Simulation summary

According to r2SCAN meta-GGA, a neutral Ga vacancy in chalcopyrite CuGaSe2 (I-42d) (Ga-rich) (remark: ends as Cu on Ga's site beside a vacancy of Cu) has a formation energy of 1.66 eV.

According to r2SCAN meta-GGA, Va_Ti^× in rhombohedral CuZnTi(PO4)3 (#161) (under titanium-rich conditions) (remark: ends as Zn on Ti's site, 4.9 Å from a vacancy of Zn) has a formation energy of 15.48 eV.

According to r2SCAN meta-GGA, Va_Ti^× in monoclinic TiSnO4 (#8) (lattice site 2a (0 0 0), μ_Ti at the Ti-rich limit) has a formation energy of 14.59 eV.

According to r2SCAN meta-GGA, Va_Sb^× in hexagonal Ni2HfSb (#194) (under antimony-rich conditions) (remark: ends as Ni on Sb's site, 4.1 Å from a vacancy of Ni) has a formation energy of 2.05 eV.

According to r2SCAN meta-GGA, Va_Cr^× in joegoldsteinite (manganese thiochromite) (under chromium-rich conditions) (remark: ends as Mn on Cr's site beside a vacancy of Mn) has a formation energy of 3.81 eV.

At the r2SCAN meta-GGA level, Va_Ti^× in triclinic Ba4Ti11O26 (#1) (lattice site 1a (0.12 0.87 0.32), μ_Ti at the Ti-rich limit) shows a formation energy of 11.27 eV.

At the r2SCAN meta-GGA level, Va_Ga^× in α-copper(I) gallium oxide (under gallium-rich conditions) (remark: ends as Cu on Ga's site, 4.5 Å from a vacancy of Cu) shows a formation energy of 4.35 eV.

According to r2SCAN meta-GGA, Va_Sc^× in orthorhombic perovskite yttrium orthoscandate (under scandium-rich conditions) (remark: ends as Y on Sc's site beside a vacancy of Y) has a formation energy of 13.20 eV.

At the r2SCAN meta-GGA level, Va_Mg^× in Ag2MgGaF7 weberite (under magnesium-rich conditions) (remark: ends as Ag on Mg's site beside a vacancy of Ag) shows a formation energy of 9.19 eV.

At the r2SCAN meta-GGA level, a neutral Ga vacancy in Fe6GaSi (P4/mmm) (Ga-rich) (remark: ends as Fe on Ga's site, 4.5 Å from a vacancy of Fe) shows a formation energy of 1.27 eV.

According to r²SCAN+rVV10, Va_Si^× in tetragonal Ag2BeSiTe4 (#82) (under silicon-rich conditions) (remark: ends as Be on Si's site, 4.2 Å from a vacancy of Be) has a formation energy of 1.95 eV.

According to r2SCAN meta-GGA, Va_Ga^× in cubic Mn2VGa (#225) (under gallium-rich conditions) (remark: ends as V on Ga's site beside a vacancy of V) has a formation energy of 1.94 eV.

According to r2SCAN meta-GGA, a neutral Ge vacancy in GeSiS4 (I-4) (Ge-rich) (remark: ends as Si on Ge's site beside a vacancy of Si) has a formation energy of 3.52 eV.

According to r2SCAN meta-GGA, Va_Si^× in monoclinic Ba3Ca2Si2N6 (#15) (under silicon-rich conditions) has a formation energy of 7.35 eV.

According to r²SCAN+rVV10, a neutral Sb vacancy in hexagonal GeSb4Te7 (P-3m1) (site 2d at 1/3 2/3 0.15, Sb-rich) (remark: ends as Ge on Sb's site, 4.4 Å from a vacancy of Ge) has a formation energy of -0.15 eV.

At the r2SCAN meta-GGA level, Va_Al^× in orthorhombic Ru3Al2B2 (#65) (under aluminum-rich conditions) (remark: ends as B on Al's site, 3.9 Å from a vacancy of B) shows a formation energy of 0.79 eV.